Computed values

CHGNet 0.3.0 (machine-learned potential) predicts that WRuIr2 (Pmm2) (-1% [001] uniaxial strain) has a mean atomic volume of 14.7 A^3/atom.
revPBE gives an ultrathin sheet of NbWTe4 (uniaxial ε = +2% along the shortest lattice translation) (remark: doubtful: the average over energy may be far from the value at the Fermi level itself, and can even change the other way) a density of electronic states g(E) within roughly 0.2 eV on either side of the Fermi level of 0.651 states/eV per atom.
DFT (PBE) predicts that an ultrathin sheet of HgI2 has a conduction band minimum below the vacuum level of 4.43 eV.
PBE+D3(BJ) predicts that TaMoS4 (P-6m2) (biaxially strained by +1.2% in the (0001) plane) has a lattice parameter along the a axis of 3.264 Å, a c-axis lattice parameter of 11.97 Å, a volumetric mass density of 6.094 g/cm³, an average distance from each atom to its closest neighbor of 2.441 Å, a minimum distance from Ta to its nearest neighbors of 2.459 Å and a longest center-to-vertex distance in the Ta coordination polyhedron of 2.459 Å.